Calculated properties

With PBEsol on HSE06 geometries, we obtain for V<sub>N</sub> in gallium nitride (GaN) (charge 0, spin 1/2, about Cs symmetry, nucleus: Ga with 4 N at 1.94 to 1.95 Å, 5.57 Å from the atom with the most spin, mean of 4 alike) (remark: the isotropic part lacks core polarization) a ⁶⁹Ga isotropic hyperfine coupling of 66.5 MHz and a Ga-69 dipolar hyperfine constant A<sub>dip</sub> (A∥ = A<sub>iso</sub> + 2A_dip) of 1.87 MHz.

With r²SCAN on HSE06 geometries, we obtain for the (Si<sub>Ga</sub> + O<sub>i</sub>) complex in monoclinic gallium oxide (charge 0, spin 1/2, on the Ga site with 4 O at a mean 1.84 Å, about C1 symmetry, nucleus: Ga with 6 O at 1.93 to 2.12 Å, 2.6 Å from the atom with the most spin) (remark: this charge is never the stable one; the isotropic part lacks core polarization; in a test radical the isotropic part was over 25% off the all-electron value) a ⁶⁹Ga isotropic hyperfine coupling of -19.8 MHz and a Ga-69 dipolar hyperfine constant A<sub>dip</sub> (A∥ = A<sub>iso</sub> + 2A_dip) of -0.51 MHz.

With DD-PBE0 on HSE06 geometries, we obtain for the (Si<sub>Ga</sub> + O<sub>i</sub>) complex in monoclinic IGZO (InGaZnO<sub>4</sub>) (P2/m) (Ga and Zn ordered in rows, charge 0, spin 1/2, about C1 symmetry, nucleus: Ga with 5 O at 1.83 to 2.16 Å, 3.46 Å from the atom with the most spin) (remark: this charge is never the stable one; the isotropic part lacks core polarization) a ⁶⁹Ga isotropic hyperfine coupling of -44.8 MHz and a Ga-69 dipolar hyperfine constant A<sub>dip</sub> (A∥ = A<sub>iso</sub> + 2A_dip) of 2.89 MHz.